PtNiAs$_{4}$ [P2$_{1}$/c], phosphorus-for-arsenic substitution (PAs) (next to 1 As, 2 Ni and 1 Pt), 1 out of 16 by GGA-PBE (remark: doubtful: it includes the strain energy of another functional's geometry) => substitution energy -0.12 eV